When Ca1 Fe2 P1 Si1 [I4mm] is calculated with MACE-MPA-0 (machine-learned potential), the highest zone-centre vibration of the computed cell is 369.1 cm⁻¹.